Ce3Tl (Pm-3m) by DFT (r2SCAN) => average Bader volume of Ce 27.0 Å3, average Bader volume of Tl 37.1 Å3